First-principles data

With PBEsol, we obtain for AgCdBi intermetallic [C2/m] a θD from the mean sound velocity of 132.1 K.